DFT results

We ran LDA on r²SCAN+rVV10 geometries on a free-standing (110) film of 4 cation layers cut from tetragonal (P42/nmc) Hf0.5Zr0.5O2 (indexed on a 3.6 × 3.6 × 5.2 Å cell, Hf and Zr in alternate planes, with 2 H2O taken up on each face per 26 Å² cell) (remark: the same calculation in r2SCAN+rVV10 missed its lab check; the bare film was held to its symmetry) and found that its average adsorption energy E_ads per H2O molecule, referenced to the clean slab (negative if favourable) is -2.487 eV.